Relaxed structures from a DFT study of SiClF2 adsorbed on Si/Ti-terminated Ti5Si3(0001)

They can include metastable forms and reference structures, such as a clean host or a free molecule. Learned potentials proposed many of the starting structures, and made any amorphous part.

A slab (ClF2Si37Ti54, net moment 1.6 μB), relaxed in rev-vdW-DF2 with the first 48 atoms held:
94
Lattice="12.894 0 0 -6.447 11.1665 0 0 0 25" pbc="T T F"
Si 6.447 0.807 6
Si 2.525 1.458 6
Si 10.369 1.458 6
Ti 0 1.858 6
Ti 4.838 2.793 6
Ti 8.056 2.793 6
Si 0 4.529 6
Si 3.922 5.18 6
Si 8.972 5.18 6
Ti 6.447 5.58 6
Ti -1.609 6.515 6
Ti 1.609 6.515 6
Si 6.447 8.251 6
Si -2.525 8.902 6
Si 2.525 8.902 6
Ti 0 9.303 6
Ti -4.838 10.237 6
Ti 4.838 10.237 6
Ti 4.298 0 7.276
Ti 8.596 0 7.276
Ti -2.149 3.722 7.276
Ti 2.149 3.722 7.276
Ti -4.298 7.444 7.276
Ti 4.298 7.444 7.276
Ti 1.609 0.929 8.552
Ti 11.285 0.929 8.552
Ti 6.447 1.864 8.552
Si 3.922 2.264 8.552
Si 8.972 2.264 8.552
Si 0 2.915 8.552
Ti 4.838 4.651 8.552
Ti 8.056 4.651 8.552
Ti 0 5.586 8.552
Si -2.525 5.987 8.552
Si 2.525 5.987 8.552
Si 6.447 6.637 8.552
Ti -1.609 8.373 8.552
Ti 1.609 8.373 8.552
Ti 6.447 9.308 8.552
Si -3.922 9.709 8.552
Si 3.922 9.709 8.552
Si 0 10.36 8.552
Ti 4.298 0 9.829
Ti 8.596 0 9.829
Ti -2.149 3.722 9.829
Ti 2.149 3.722 9.829
Ti -4.298 7.444 9.829
Ti 4.298 7.444 9.829
Ti -1.56 6.542 11.044
Ti 1.583 6.53 11.043
Ti 0.001 9.274 11.047
Si 6.446 0.768 11.113
Si 2.548 1.472 11.084
Si 10.341 1.472 11.083
Ti -0.002 1.821 11.076
Ti 4.863 2.809 11.082
Ti 8.03 2.814 11.084
Si 0.001 4.493 11.123
Si 3.887 5.199 11.112
Si 9.024 5.209 11.125
Ti 6.452 5.547 11.088
Si 6.444 8.222 11.082
Si -2.556 8.921 11.143
Si 2.557 8.92 11.088
Ti -4.873 10.257 11.071
Ti 4.865 10.255 11.072
Ti 4.271 0.016 12.539
Ti 8.612 0.012 12.532
Ti 2.142 3.695 12.541
Ti 10.755 3.687 12.537
Ti 4.316 7.452 12.533
Ti 8.562 7.466 12.533
Ti 1.533 8.338 13.421
Ti 1.63 0.939 13.472
Ti 11.262 0.918 13.467
Ti 6.445 1.876 13.472
Ti 4.836 4.651 13.476
Ti 8.062 4.655 13.487
Si -2.523 5.992 13.54
Ti 6.426 9.297 13.465
Ti 0.004 5.538 13.58
Si 2.52 5.993 13.595
Ti -1.633 8.405 13.62
Si 0.002 10.369 13.598
Si 3.955 2.288 13.695
Si 8.936 2.283 13.691
Si -0.003 2.851 13.675
Si 6.442 6.597 13.698
Si -3.978 9.738 13.659
Si 3.926 9.711 13.662
Si 0.055 7.431 15.434
F -0.092 5.813 15.854
Cl -1.779 8.275 16.219
F 1.131 7.954 16.516

A slab (ClF2Si37Ti54, net moment 2.8 μB), relaxed in rev-vdW-DF2 with the first 48 atoms held:
94
Lattice="12.894 0 0 -6.447 11.1665 0 0 0 25" pbc="T T F"
Si 6.447 0.807 6
Si 2.525 1.458 6
Si 10.369 1.458 6
Ti 0 1.858 6
Ti 4.838 2.793 6
Ti 8.056 2.793 6
Si 0 4.529 6
Si 3.922 5.18 6
Si 8.972 5.18 6
Ti 6.447 5.58 6
Ti -1.609 6.515 6
Ti 1.609 6.515 6
Si 6.447 8.251 6
Si -2.525 8.902 6
Si 2.525 8.902 6
Ti 0 9.303 6
Ti -4.838 10.237 6
Ti 4.838 10.237 6
Ti 4.298 0 7.276
Ti 8.596 0 7.276
Ti -2.149 3.722 7.276
Ti 2.149 3.722 7.276
Ti -4.298 7.444 7.276
Ti 4.298 7.444 7.276
Ti 1.609 0.929 8.552
Ti 11.285 0.929 8.552
Ti 6.447 1.864 8.552
Si 3.922 2.264 8.552
Si 8.972 2.264 8.552
Si 0 2.915 8.552
Ti 4.838 4.651 8.552
Ti 8.056 4.651 8.552
Ti 0 5.586 8.552
Si -2.525 5.987 8.552
Si 2.525 5.987 8.552
Si 6.447 6.637 8.552
Ti -1.609 8.373 8.552
Ti 1.609 8.373 8.552
Ti 6.447 9.308 8.552
Si -3.922 9.709 8.552
Si 3.922 9.709 8.552
Si 0 10.36 8.552
Ti 4.298 0 9.829
Ti 8.596 0 9.829
Ti -2.149 3.722 9.829
Ti 2.149 3.722 9.829
Ti -4.298 7.444 9.829
Ti 4.298 7.444 9.829
Ti -1.583 6.529 11.048
Ti 1.583 6.531 11.044
Ti 0.002 9.247 11.044
Si 6.447 0.747 11.124
Si 2.548 1.475 11.082
Si 10.343 1.475 11.083
Ti -0.001 1.826 11.073
Ti 4.869 2.805 11.088
Ti 8.025 2.805 11.084
Si 0 4.493 11.088
Si 3.887 5.201 11.112
Si 9.005 5.201 11.113
Ti 6.446 5.551 11.082
Si 6.446 8.223 11.083
Si -2.556 8.919 11.142
Si 2.555 8.919 11.123
Ti -4.872 10.259 11.072
Ti 4.869 10.258 11.077
Ti 4.262 0.017 12.534
Ti 8.631 0.007 12.537
Ti 2.15 3.704 12.534
Ti 10.744 3.703 12.533
Ti 4.316 7.464 12.54
Ti 8.57 7.46 12.54
Ti -0.007 5.663 13.426
Ti 1.612 0.953 13.465
Ti 11.279 0.955 13.467
Ti 6.446 1.858 13.485
Ti 8.045 4.648 13.472
Ti 4.836 4.654 13.475
Ti 6.448 9.283 13.472
Si -0.003 10.356 13.541
Si -2.53 5.981 13.598
Si 2.516 5.988 13.595
Ti -1.649 8.38 13.618
Ti 1.652 8.395 13.579
Si 3.955 2.289 13.698
Si 8.938 2.286 13.69
Si -0.001 2.907 13.665
Si 6.443 6.598 13.694
Si -3.977 9.744 13.661
Si 3.977 9.744 13.678
Si 0.035 7.409 15.428
F 1.368 8.335 15.854
Cl -1.607 8.577 16.22
F 0.113 6.203 16.498

A slab (ClF2Si37Ti54, net moment 1.9 μB), relaxed in rev-vdW-DF2 with the first 48 atoms held:
94
Lattice="12.894 0 0 -6.447 11.1665 0 0 0 25" pbc="T T F"
Si 6.447 0.807 6
Si 2.525 1.458 6
Si 10.369 1.458 6
Ti 0 1.858 6
Ti 4.838 2.793 6
Ti 8.056 2.793 6
Si 0 4.529 6
Si 3.922 5.18 6
Si 8.972 5.18 6
Ti 6.447 5.58 6
Ti -1.609 6.515 6
Ti 1.609 6.515 6
Si 6.447 8.251 6
Si -2.525 8.902 6
Si 2.525 8.902 6
Ti 0 9.303 6
Ti -4.838 10.237 6
Ti 4.838 10.237 6
Ti 4.298 0 7.276
Ti 8.596 0 7.276
Ti -2.149 3.722 7.276
Ti 2.149 3.722 7.276
Ti -4.298 7.444 7.276
Ti 4.298 7.444 7.276
Ti 1.609 0.929 8.552
Ti 11.285 0.929 8.552
Ti 6.447 1.864 8.552
Si 3.922 2.264 8.552
Si 8.972 2.264 8.552
Si 0 2.915 8.552
Ti 4.838 4.651 8.552
Ti 8.056 4.651 8.552
Ti 0 5.586 8.552
Si -2.525 5.987 8.552
Si 2.525 5.987 8.552
Si 6.447 6.637 8.552
Ti -1.609 8.373 8.552
Ti 1.609 8.373 8.552
Ti 6.447 9.308 8.552
Si -3.922 9.709 8.552
Si 3.922 9.709 8.552
Si 0 10.36 8.552
Ti 4.298 0 9.829
Ti 8.596 0 9.829
Ti -2.149 3.722 9.829
Ti 2.149 3.722 9.829
Ti -4.298 7.444 9.829
Ti 4.298 7.444 9.829
Ti -1.553 6.548 11.005
Si 6.447 0.779 11.092
Si 2.552 1.476 11.091
Si 10.339 1.466 11.084
Ti -0.001 1.826 11.083
Ti 4.856 2.807 11.07
Ti 8.03 2.82 11.105
Si 0.006 4.493 11.082
Si 3.896 5.198 11.09
Ti 6.457 5.54 11.061
Ti 1.592 6.529 11.066
Si 6.444 8.212 11.102
Si 2.551 8.925 11.092
Ti 0.002 9.275 11.092
Ti 4.868 10.248 11.086
Ti -4.875 10.257 11.052
Si 9.025 5.21 11.182
Si -2.553 8.928 11.155
Ti 4.309 0.017 12.538
Ti 8.583 0.018 12.547
Ti 2.145 3.724 12.535
Ti 10.764 3.658 12.522
Ti -4.302 7.474 12.533
Ti 4.28 7.468 12.526
Ti 4.869 4.622 13.445
Ti 0.042 5.618 13.438
Si -2.43 5.971 13.391
Ti 1.603 0.965 13.469
Ti 11.275 0.951 13.481
Ti 6.436 1.872 13.472
Si 6.405 6.597 13.548
Ti 1.604 8.362 13.462
Ti 6.417 9.311 13.503
Si -3.988 9.797 13.567
Si 3.943 2.286 13.669
Si 8.922 2.299 13.702
Si 0.007 2.9 13.687
Ti 8.149 4.727 13.701
Si 2.528 5.997 13.655
Ti -1.69 8.398 13.695
Si 3.933 9.746 13.674
Si -0.006 10.317 13.676
Si 8.641 7.329 14.979
F 8.564 5.753 15.671
F 7.647 8.062 16.049
Cl -2.353 8.014 16.08

A slab (ClF2Si37Ti54, net moment 1.8 μB), relaxed in rev-vdW-DF2 with the first 48 atoms held:
94
Lattice="12.894 0 0 -6.447 11.1665 0 0 0 25" pbc="T T F"
Si 6.447 0.807 6
Si 2.525 1.458 6
Si 10.369 1.458 6
Ti 0 1.858 6
Ti 4.838 2.793 6
Ti 8.056 2.793 6
Si 0 4.529 6
Si 3.922 5.18 6
Si 8.972 5.18 6
Ti 6.447 5.58 6
Ti -1.609 6.515 6
Ti 1.609 6.515 6
Si 6.447 8.251 6
Si -2.525 8.902 6
Si 2.525 8.902 6
Ti 0 9.303 6
Ti -4.838 10.237 6
Ti 4.838 10.237 6
Ti 4.298 0 7.276
Ti 8.596 0 7.276
Ti -2.149 3.722 7.276
Ti 2.149 3.722 7.276
Ti -4.298 7.444 7.276
Ti 4.298 7.444 7.276
Ti 1.609 0.929 8.552
Ti 11.285 0.929 8.552
Ti 6.447 1.864 8.552
Si 3.922 2.264 8.552
Si 8.972 2.264 8.552
Si 0 2.915 8.552
Ti 4.838 4.651 8.552
Ti 8.056 4.651 8.552
Ti 0 5.586 8.552
Si -2.525 5.987 8.552
Si 2.525 5.987 8.552
Si 6.447 6.637 8.552
Ti -1.609 8.373 8.552
Ti 1.609 8.373 8.552
Ti 6.447 9.308 8.552
Si -3.922 9.709 8.552
Si 3.922 9.709 8.552
Si 0 10.36 8.552
Ti 4.298 0 9.829
Ti 8.596 0 9.829
Ti -2.149 3.722 9.829
Ti 2.149 3.722 9.829
Ti -4.298 7.444 9.829
Ti 4.298 7.444 9.829
Ti 4.896 10.271 11.002
Si 6.439 0.777 11.084
Si 2.559 1.469 11.093
Si 10.341 1.482 11.084
Ti 0.004 1.837 11.067
Ti 4.862 2.814 11.085
Ti 8.027 2.809 11.084
Si 0.003 4.498 11.091
Si 3.887 5.198 11.099
Si 9.002 5.194 11.091
Ti 6.447 5.54 11.054
Ti -1.587 6.524 11.069
Ti 1.581 6.545 11.062
Si -2.548 8.916 11.092
Ti 0.011 9.266 11.105
Ti -4.859 10.254 11.092
Si 6.455 8.217 11.154
Si 2.58 8.933 11.182
Ti 8.548 0.048 12.522
Ti -2.147 3.718 12.535
Ti 2.16 3.695 12.527
Ti -4.28 7.445 12.538
Ti 4.325 7.425 12.534
Ti -2.139 11.146 12.547
Ti 11.334 0.95 13.44
Ti -0.008 5.633 13.444
Si 3.956 9.8 13.386
Ti 1.597 0.929 13.464
Ti 6.462 1.841 13.481
Ti 4.829 4.62 13.494
Ti 8.09 4.631 13.472
Ti -1.606 8.359 13.472
Si 2.473 5.971 13.551
Si 6.491 6.535 13.573
Si 3.962 2.255 13.674
Si 8.961 2.279 13.686
Si 0.013 2.913 13.656
Si -2.496 5.994 13.668
Ti 1.722 8.416 13.7
Ti 6.428 9.23 13.696
Si -3.96 9.724 13.674
Si 0.005 10.3 13.703
Si 4.223 7.551 14.981
F 2.818 8.273 15.67
F 4.366 6.338 16.064
Cl 5.773 8.869 16.076
